{"compound": "Co2NiCu5", "space_group": "Pmm2", "system": "neutral Cu vacancy (site 1 of 5), 32-atom cell", "method": "PBEsol", "density of states within about 0.4 eV of the Fermi level [states/eV per atom]": 0.797, "spin polarisation near the Fermi level [%]": -40.05, "net spin moment of the cell [μB]": 13.24, "largest spin moment on one atom [μB]": 1.679}
{"compound": "ZrNbNi2Ge4", "space_group": "P4mm", "method": "PBEsol", "density of states within about 0.4 eV of the Fermi level [states/eV per atom]": 0.625, "largest spin moment on one atom [μB]": 0.000}
{"compound": "Au3Ag2In3", "space_group": "C2/m, No. 12", "system": "lead atom occupying an indium lattice site (next to 4 Ag and 6 Au), on 1 of 9 sublattice sites", "method": "WC", "density of states within about 0.4 eV of the Fermi level [states/eV per atom]": 0.300}
{"compound": "Zr2IrCo", "space_group": "P4/mmm, No. 123", "system": "niobium atom occupying a zirconium lattice site, on 1 of 16 sublattice sites", "method": "r²SCAN", "remark": "not the ground state", "density of states within about 0.4 eV of the Fermi level [states/eV per atom]": 0.583, "spin polarisation near the Fermi level [%]": 32.51, "net spin moment of the cell [μB]": 13.62, "largest spin moment on one atom [μB]": 1.720}
{"compound": "MgZrAuAg", "space_group": "F-43m, No. 216", "system": "hafnium atom occupying a zirconium lattice site, on 1 of 8 sublattice sites", "method": "r²SCAN", "density of states within about 0.4 eV of the Fermi level [states/eV per atom]": 0.455}
{"compound": "Pd4Zn2GaSn", "space_group": "P4/mmm, No. 123", "system": "cadmium atom occupying a zinc lattice site (14-fold site), on 1 of 8 sublattice sites", "method": "MGGAC", "density of states within about 0.4 eV of the Fermi level [states/eV per atom]": 0.342}
{"compound": "Sr4MoAlO8", "space_group": "Cmmm, No. 65", "system": "neutral strontium monovacancy (site 1 of 2), supercell of 28 atoms", "method": "r²SCAN", "density of states within about 0.4 eV of the Fermi level [states/eV per atom]": 0.000, "net spin moment of the cell [μB]": 0.000}
{"compound": "FeRh4ZnIn2", "space_group": "P4/mmm", "system": "Sn substituting for In (site 1 of 2), 12.5% Sn", "method": "SOGGA", "density of states within about 0.4 eV of the Fermi level [states/eV per atom]": 0.554, "spin polarisation near the Fermi level [%]": -53.41, "net spin moment of the cell [μB]": 17.39, "largest spin moment on one atom [μB]": 3.238}
{"compound": "Ag9Cu3Sn4", "space_group": "Pm, No. 6", "method": "optB88-vdW", "remark": "doubtful", "density of states within about 0.4 eV of the Fermi level [states/eV per atom]": 0.292}
{"compound": "FePd2Ni7", "space_group": "P2/m", "system": "Cu substituting for Pd, 1 in 6", "method": "PBEsol", "density of states within about 0.4 eV of the Fermi level [states/eV per atom]": 1.256, "spin polarisation near the Fermi level [%]": -55.11, "net spin moment of the cell [μB]": 22.64, "largest spin moment on one atom [μB]": 2.768}
{"compound": "TiCr6P4", "space_group": "P-6m2, No. 187", "system": "arsenic atom occupying a phosphorus lattice site (6-fold site), As doping level: 12.5%", "method": "r²SCAN", "density of states within about 0.4 eV of the Fermi level [states/eV per atom]": 0.902}
{"compound": "Cu3SbS4", "space_group": "Pmn21, No. 31", "system": "palladium atom occupying an antimony lattice site, on 1 of 4 sublattice sites", "method": "PBEsol", "density of states within about 0.4 eV of the Fermi level [states/eV per atom]": 0.407}
{"compound": "Cu3BiS4", "space_group": "Pmn21, No. 31", "system": "tin atom occupying a bismuth lattice site, on 1 of 4 sublattice sites", "method": "HSE06", "density of states within about 0.4 eV of the Fermi level [states/eV per atom]": 0.430}
{"compound": "Y3Au2Al", "space_group": "P4/mmm, No. 123", "system": "neutral boron interstitial defect, supercell of 24 atoms", "method": "TM", "density of states within about 0.4 eV of the Fermi level [states/eV per atom]": 0.592}
{"compound": "SrHfZr2N4", "space_group": "R3m", "system": "neutral Hf vacancy, 32-atom cell", "method": "HSE06", "density of states within about 0.4 eV of the Fermi level [states/eV per atom]": 0.146}
{"compound": "Y2Zn2In", "space_group": "P4/mbm, No. 127", "system": "neutral carbon interstitial defect, supercell of 30 atoms", "method": "PBEsol", "density of states within about 0.4 eV of the Fermi level [states/eV per atom]": 0.733}
{"compound": "Pt4Sn", "space_group": "C2/c, No. 15", "system": "neutral platinum antisite on the tin site, supercell of 30 atoms", "method": "PBEsol", "density of states within about 0.4 eV of the Fermi level [states/eV per atom]": 0.761}
{"compound": "Hf3Ni2SiGe3", "space_group": "Cm, No. 8", "method": "r²SCAN", "density of states within about 0.4 eV of the Fermi level [states/eV per atom]": 0.365, "energy of mixing from Hf3Ni2Si4 and Hf3Ni2Ge4 in the C2/m structure [meV/atom]": 4.072}
{"compound": "TiPt2Cu", "space_group": "P4/mmm", "method": "HSE06", "density of states within about 0.4 eV of the Fermi level [states/eV per atom]": 0.288}
{"compound": "Sc2HfRu3", "space_group": "P-3m1, No. 164", "system": "neutral ruthenium antisite on the hafnium site, supercell of 36 atoms", "method": "r²SCAN", "density of states within about 0.4 eV of the Fermi level [states/eV per atom]": 0.604}
{"compound": "TaCo4Ag", "space_group": "F-43m, No. 216", "system": "copper atom occupying a silver lattice site, on 1 of 4 sublattice sites", "method": "r²SCAN", "density of states within about 0.4 eV of the Fermi level [states/eV per atom]": 0.953, "spin polarisation near the Fermi level [%]": -53.41, "largest spin moment on one atom [μB]": 1.624}
{"compound": "HfTa2NbC4", "space_group": "Pmm2", "system": "Sn substituting for Ta (site 2 of 2), 1 in 8", "method": "HSE12", "density of states within about 0.4 eV of the Fermi level [states/eV per atom]": 0.210}
{"compound": "ThCr2Si2-type NpCo2Si2", "method": "PBEsol", "remark": "not the ground state", "density of states within about 0.4 eV of the Fermi level [states/eV per atom]": 1.671, "spin polarisation near the Fermi level [%]": 61.44, "largest spin moment on one atom [μB]": 3.140}
{"compound": "TiTaC2", "space_group": "P4/mmm, No. 123", "method": "AM05", "remark": "doubtful", "density of states within about 0.4 eV of the Fermi level [states/eV per atom]": 0.273}